We ran r2SCAN+rVV10 on cubic CsAu (cesium auride) [Pm-3m] and found that its net magnetic moment μ is 0.00 μ_B/atom.
We ran r2SCAN+U on triclinic Ag6CuF36Mn5 [P-1] (remark: the magnetic order is undecided) and found that its net magnetic moment μ is 0.21 μ_B/atom.
When orthorhombic CaO8S2Sr [Amm2] is calculated with r2SCAN+rVV10, the net magnetic moment μ is 0.00 μ_B/atom.
When monoclinic Pt3RhSb4 [P2/m] is calculated with DFT-r2SCAN, the net magnetic moment μ is 0.00 μ_B/atom.
We ran DFT-r2SCAN on trigonal N27Na8Zr18 [P-3m1] and found that its net magnetic moment μ is 0.00 μ_B/atom.
When Sc3Te3Se [I4132] is calculated with r2SCAN+rVV10, the net magnetic moment μ is 0.00 μ_B/atom.
When triclinic AsFeLiO3 [P1] is calculated with r2SCAN+U, the net magnetic moment μ is 0.00 μ_B/atom.
We ran DFT-r2SCAN on tetragonal Ge2Ni5Si [I4/mmm] and found that its net magnetic moment μ is 0.00 μ_B/atom.
We ran DFT-r2SCAN on trigonal As2B7N7Zn3 [P3] and found that its net magnetic moment μ is 0.00 μ_B/atom.
When Cs2Ba4Sc20Hf2Ge6N17 [I4/mmm] is calculated with DFT-r2SCAN, the net magnetic moment μ is 0.00 μ_B/atom.
When rhombohedral H6MoO6Y6 [R-3] is calculated with r2SCAN+rVV10, the net magnetic moment μ is 0.00 μ_B/atom.
We ran DFT-r2SCAN on Ti3WC4 [Pm-3m] and found that its net magnetic moment μ is 0.00 μ_B/atom.
When Be3AlN3 [R3m] is calculated with DFT-r2SCAN, the net magnetic moment μ is 0.00 μ_B/atom.
When tetragonal GeHfRh2 [I4/mmm] is calculated with DFT-r2SCAN, the net magnetic moment μ is 0.00 μ_B/atom.
When orthorhombic AlBeLuO4 [Pnma] is calculated with DFT-PBEsol, the net magnetic moment μ is 0.00 μ_B/atom.
We ran DFT-r2SCAN on monoclinic B2Na4O5 [C2/c] and found that its net magnetic moment μ is 0.00 μ_B/atom.